transition-state theory on r²SCAN+rVV10 predicts that MoO2Cl2 adsorbed on Si$_{0.5}$Ge$_{0.5}$(100) with Si-OH and Ge-H on every dimer, zigzagging between the two sides of the row (supercell area 1.22 nm², p$_{gas}$ = 10 Pa) (remark: not checked against measurements; a lower, reacted state exists; one random arrangement of the alloy) has a log10 of the equilibrium fractional coverage by the intact molecule, ignoring reactions (250 °C) of -5.6.

transition-state theory on rev-vdW-DF2//r²SCAN+rVV10 gives (2,4-dimethylpentadienyl)(ethylcyclopentadienyl)ruthenium adsorbed on clean Mo(110) (supercell area 1.12 nm², p$_{gas}$ = 10 Pa) (remark: this method missed its lab check on desorption; crowded by its periodic images; the adsorbed molecule has a nearly broken bond) a log10 of the equilibrium fractional coverage by the intact molecule, ignoring reactions (250 °C) of 0.0.

transition-state theory on optB88-vdW//r²SCAN+rVV10 predicts that H2 adsorbed on a full inhibitor layer of N,N-dimethylaniline (bound by PhNMe2 → C8H10N* + ½ H2; 2.0 per nm²) on clean W(110) (supercell area 1.48 nm², p$_{gas}$ = 10 Pa) (remark: r2SCAN+rVV10 missed its lab check on layers' densities and losses) has a log10 of the equilibrium fractional coverage by the intact molecule, ignoring reactions (250 °C) of -7.6.

transition-state theory on optB88-vdW//r²SCAN+rVV10 gives bis(acetylacetonato)dicarbonylruthenium adsorbed on a full inhibitor layer of aniline (bound by aniline → C6H6N* + ½ H2; 4.5 per nm²) on bare TiN(100) (1.78 nm² cell, gas at 10 Pa) (remark: not checked against measurements; with estimated vibrations) a log10 of the equilibrium fractional coverage by the intact molecule, ignoring reactions (250 °C) of -8.0.

transition-state theory on optB88-vdW//r²SCAN+rVV10 gives dicobalt hexacarbonyl tert-butylacetylene adsorbed on a full inhibitor layer of (dimethylamino)trimethylsilane (bound by SiMe3(NMe2) + H* → SiC3H9* + C2H7N; 2.8 per nm²) on amorphous SiO2 with 4.1 OH per nm² (1.45 nm² cell, gas at 10 Pa) (remark: not checked against measurements; one patch of a glass that a learned potential made; the slab has a lower form; with estimated vibrations) a log10 of the equilibrium fractional coverage by the intact molecule, ignoring reactions (250 °C) of -7.2.

transition-state theory on optB88-vdW//r²SCAN+rVV10 predicts that tricarbonyl(trimethylenemethane)ruthenium adsorbed on a full inhibitor layer of butyl(dimethylamino)dimethylsilane (bound by SiMe2(nBu)(NMe2) → SiC8H20N* + ½ H2; 1.9 per nm²), less one molecule per cell, on bare Ru(0001) (1.57 nm² cell, gas at 10 Pa) (remark: not checked against measurements; with estimated vibrations) has a log10 of the equilibrium fractional coverage by the intact molecule, ignoring reactions (250 °C) of 0.0.

transition-state theory on HSE06-D3(BJ)//r²SCAN+rVV10 predicts that bis(ethylcyclopentadienyl)ruthenium adsorbed on a full inhibitor layer of aniline (bound by aniline + OH* → C6H6N* + H2O; 2.7 per nm²) on amorphous MoO$_3$, OH coverage 4.1 nm⁻² (native MoOx model) (supercell area 1.46 nm², p$_{gas}$ = 10 Pa) (remark: not checked against measurements; one patch of a glass that a learned potential made; with estimated vibrations) has a log10 of the equilibrium fractional coverage by the intact molecule, ignoring reactions (250 °C) of -5.2.

transition-state theory on rev-vdW-DF2//r²SCAN+rVV10 predicts that bis(acetylacetonato)dioxomolybdenum adsorbed on a full inhibitor layer of aniline (bound by aniline + OH* → C6H6N* + H2O; 4.5 per nm²), less one molecule per cell, on OH-terminated amorphous Al$_2$O$_3$ (7.2 OH nm⁻²) (supercell area 1.11 nm², p$_{gas}$ = 10 Pa) (remark: not checked against measurements; crowded by its periodic images; one patch of a glass that a learned potential made; the slab has a lower form; with estimated vibrations) has a log10 of the equilibrium fractional coverage by the intact molecule, ignoring reactions (250 °C) of -8.5.